Calculated properties

formula; symmetry; case; theory; remark; result
otherwise clean Si(001)-2×1; -; "band of the Ge-Si stretch of SiH bonded to Ge and two Si (mixed with the motion of the slab's own bonds; one mode per cell) at the reacting site after the step SiH2* → SiH* + H* (bridging neighbouring atoms of two dimers in one row (Si and Ge)), 2.4 nm² cell"; GGA-PBEsol; "not checked against measurements; the product may have lower forms; less sure, as it couples to atoms that were held"; IR intensity per cell with the field normal to the surface 0.3 km/mol
a-InGaZnO4 (low density, 5.53 g/cc); -; "O atom (neighbours Zn at 1.95 Å (which has 4 O), Zn at 1.95 Å (4 O), Zn at 2.02 Å (4 O), Zn at 2.04 Å (4 O); 3.45 Å from the defect) at an O vacancy (charge 0; the missing O was bonded to 1 In, 1 Ga and 1 Zn; nearest metals Zn at 1.4 Å, Ga at 1.7 Å, In at 1.9 Å, Zn at 2.8 Å and Zn at 3.4 Å)"; r2SCAN with half a core hole; "such values missed their lab check; a learned potential made the glass"; "change in oxygen K-edge X-ray absorption onset energy from that of the same atom without the defect -0.20 eV; shift of the intensity-weighted mean energy of the O K-edge absorption vs. the same atom with the defect absent 0.30 eV"
InMe3 adsorbed on Ir(111), with a quarter layer of O in fcc hollows (2×2); -; coverage 0.98 per nm², intact; r2SCAN+rVV10; at best metastable, as a reacted form is lower in r2SCAN+rVV10; "Bader charge on the adsorbate (net, positive for electron loss) 0.12 e; change in work function on adsorption (ΔΦ) -0.29 eV"
Pca21-phase ZrO2 with V on 12.5% and vacancies on 3.12% of the cation sites, the vacancies compensating the dopant charge; -; stress-free, one quasi-random Zr27V4O64 cell, uniform polarization reversal with the polar and spacer layers swapping roles; r2SCAN+rVV10; -; "V/N_cation at the transition state 34.10 Å3; computed band gap E_g (at the transition state) 1.95 eV"
orthorhombic Hf0.5Zr0.5O2(100)/amorphous SiO2 stack; -; "O atom (bonded to 1 H at 0.96 Å, 1 Si at 1.67 Å and 1 Zr at 2.32 Å; bonded to the added H; 0.9 Å into the amorphous SiO2 from the interface) at interstitial H (charge +1; 1.4 Å into the amorphous SiO2 from the interface) in a stack"; r2SCAN ΔSCF on HSE06 geometries; "atoms' shifts narrowly missed their lab check; one small model of the interface; the alloy is an ordered stand-in; includes this model's interface dipole"; core-level O 1s binding-energy shift (relative to the mean line inside the orthorhombic Hf0.5Zr0.5O2 without the defect) 2.99 eV
SiH3(NiPr2) adsorbed on TiN(111) terminated by a complete O layer on the sites of the next N layer; -; coverage 1.08 per nm², intact; rev-vdW-DF2; "not checked against measurements; an idealized termination; at best metastable, as a reacted form is lower in r2SCAN+rVV10; a bond of the surface opens"; adsorption energy E_ads (negative = exothermic) -0.73 eV
WC; P-6m2; -; PBEsol on rescaled r2SCAN geometries; not checked against measurements; ballistic conductance per cross-sectional area of the bulk crystal for [10-10] transport at 300 K 0.303 ×10¹⁵ S/m²
transition structure for Mo(SiH2Cl)Cl(CO)5 formation from Mo(CO)5 and SiH2Cl2 by gas-phase oxidative addition; -; singlet path; ωB97X-D3(BJ); -; "unsigned imaginary frequency ν_i 168 cm^-1; net charge of the first reactant fragment from Hirshfeld population analysis 0.05 e"
Pt atom occupying the N lattice site of a freestanding h-BN single layer; -; -; dielectric-dependent range-separated hybrid r2SCAN; "the conduction band edge is a weakly bound state; such values missed their lab check"; "(+/0) charge transition level below the CBM 4.50 eV; (0/-) charge transition level below the CBM 1.31 eV"
Mo(110) with half a monolayer of O adsorbed at three-fold hollows in a (2×1) pattern; -; "O atom (bonded to C and Hf; one of 2 alike) of intact adsorbed Hf(OMe)4, coverage 0.89 per nm²"; RPBE ΔSCF on r2SCAN+rVV10 geometries; "its lab check passed, but had no case like this; the hole is probably overscreened in this small cell"; O 1s binding energy (referenced to the Fermi level, calibrated to one measured line) 531.37 eV
cyclo[CH(SiCl)CHCHCHCH]* ⟶ cyclo[CH(Si)CHCHCHCH]* + Cl* on NiSi2(111) with Si termination; -; -; harmonic transition-state theory on rev-vdW-DF2; this method missed its lab check on barriers; "lg(k_fwd/s⁻¹) at 200 °C 7.1; lg(k_fwd/s⁻¹) at 300 °C 8.0; lg(k_fwd/s⁻¹) at 400 °C 8.7; log10 of the reverse reaction rate per site in s⁻¹ at unit coverages and 300 °C 7.4"
the gas-phase ligand exchange HfF4 + TiCl4 → HfClF3 + TiCl3F; -; -; collision-limit rate theory on ωB97M-V//ωB97X-D3(BJ); "not checked against measurements; no saddle was found, and the real rate may be far lower"; "log10 rate constant (upper bound, cm3 molecule-1 s-1, 100 °C, high-P limit) -9.7; log10 rate constant (upper bound, cm3 molecule-1 s-1, 200 °C, high-P limit) -9.6; log10 rate constant (upper bound, cm3 molecule-1 s-1, 300 °C, high-P limit) -9.6; log10 rate constant (upper bound, cm3 molecule-1 s-1, 400 °C, high-P limit) -9.6"
aqueous cleavage of the Si-N bond of Si(OH)2-NH in the ring Si(OH)2NH(SiH2NH)3 (a cluster model of silicon nitride) by water; -; 3 further explicit waters, in pure water, associative path; ωB97M-V/C-PCM//B3LYP-D4; "this method missed its lab check; a lower path may exist; ωB97M-V's Si-N barriers are far below those from measured etch rates"; "ΔG‡(25 °C, largest rise from reactants or any earlier minimum) 89.8 kJ mol⁻¹; log10 k (Eyring, per bond, k in s⁻¹, 25 °C, pure water) -2.9"
AlHMe2 adsorbed on hydroxylated monoclinic ZrO2(-111), with 4.5 bridging OH per nm²; -; coverage 0.75 per nm², intact; r2SCAN+rVV10; "not checked against measurements; counts from the monomer, though the vapour can be largely dimers; a bond of the surface opens"; adsorption energy E_ads (negative = exothermic) -2.69 eV
non-crystalline HfO2 with 6.7 surface OH groups per square nanometer; -; "reaction [C4H9O3P]H* + HfI4 → [C4H9O3P]HfI3* + HI at a full inhibitor layer of butylphosphonic acid (bound by BuPO3H2 + OH* → PC4H10O3* + H2O; 3.3 per nm²), less one molecule per cell,, 1.19 nm² cell"; r2SCAN+rVV10; one patch of a glass that a learned potential made; "q_B(reacting O, TS) from Bader charge analysis -1.48 e; q_B(reacting H, TS) from Bader charge analysis 0.26 e; q_B(reacting Hf, TS) from Bader charge analysis 2.33 e; q_B(reacting I, TS) from Bader charge analysis -0.24 e"
gaseous WEtF5; -; name: ethylpentafluorotungsten; ωB97M-V//ωB97X-D3(BJ); -; "ΔE_relax (cation, neutral geometry → cation geometry) -1.37 eV; energy change on structural relaxation of the anion after vertical electron attachment -0.47 eV"
reaction Cu(C2H5)* + H* → Cu* + C2H6* on Al-terminated θ-CuAl2(001); -; -; optB88-vdW//rev-vdW-DF2; "this method puts whole depositions too far uphill; the surface itself rearranges"; ΔE of reaction with adsorbates at infinite separation -0.40 eV
N2* cracking to 2 atomic N* on an Al3Sc(111) slab with an Al/Sc mixed termination; -; -; harmonic transition-state theory on rev-vdW-DF2; this method missed its lab check on barriers; "lg(k_fwd/s⁻¹) at 200 °C 10.3; lg(k_fwd/s⁻¹) at 300 °C 10.8; lg(k_fwd/s⁻¹) at 400 °C 11.2; log10 of the reverse reaction rate per site in s⁻¹ at unit coverages and 300 °C -2.5; log10 of the reactive sticking probability at 300 °C 0.0"
adsorbed cyclo-C(CO)CHCHCHCH on the (211) surface of rhodium; -; -; r2SCAN+rVV10//rev-vdW-DF2; "the same calculation in rev-vdW-DF2 missed its lab check; the slab's lower magnetic state isn't used"; "E_ads (negative if bound) -4.29 eV; energy of formation from H2O(g), CH4(g) and H2(g) 6.05 eV"
solution-phase equilibrium [FeF2(H2O)4]⁺ ⇄ [FeF2(OH)(H2O)3] + H⁺ (solvent: water); -; -; r2SCAN-D4/SMD//B3LYP-D4 with 12 explicit outer waters; "the same calculation in ωB97M-V/SMD missed its lab check; the method's mean absolute error on like measurements is 2.6 log units"; pK_a at 25 °C 2.5
PF3 adsorbed on Si-terminated tetragonal MoSi2(112); -; 1.24 nm² cell; rev-vdW-DF2; -; "Φ(θ = 3.2 nm⁻²) 4.50 eV; Bader net charge per adsorbed species (mean) at 3.2/nm² -0.23 e; Φ(θ = 4.0 nm⁻²) 4.44 eV; Bader net charge per adsorbed species (mean) at 4.0/nm² -0.21 e"
tetragonal SrTiO3; I4/mcm; point defect Cu_Ti, charge -1, spin 1, about C1 symmetry, nucleus: O with 1 Ti at 1.93 Å, 1 Cu at 1.97 Å and 4 Sr at 2.68 to 2.75 Å, 1.97 Å from the atom with the most spin, mean of 3 alike; DD-PBE0 on HSE06 geometries; some of the distortion may be the host's own; "isotropic ¹⁷O HFCC -29.0 MHz; ¹⁷O dipolar hyperfine coupling T (A∥ = a_iso + 2T) -13.0 MHz; ¹⁷O quadrupole coupling constant -4.59 MHz; Voronoi spin population of the atom 0.150 electrons"
the first transition state in the aqueous cleavage of the Ti-N bond of Ti(OH)3-NH2 (a cluster model of the oxidised surface of a nitride of Ti) by HF; -; "3 further explicit waters, etchant at 1 mol/L, a path on which the metal first binds the new group; at this point: Ti-F forms"; ωB97M-V/SMD//B3LYP-D4; -; "Wiberg bond order between the central Ti and the leaving N 0.41; IAO partial charge of the central Ti 1.50 e; leaving N atom charge (IAO) -0.77 e; bond order (Wiberg) of the nascent Ti–F bond 0.08"
CH3C(O)CHC(CH2)O(ads) → CH2C(O)CHC(CH2)O(ads) + H(ads) on the Co(0001) surface; -; -; r2SCAN+rVV10//rev-vdW-DF2; not checked against measurements; ΔE of reaction with adsorbates at infinite separation -0.29 eV